Computed values

formula; symmetry; functional; lowest Γ-point phonon frequency excluding acoustic modes (imaginary reported as negative) [cm^-1]
YSc2N3; #71; DFT (PBEsol); 154.3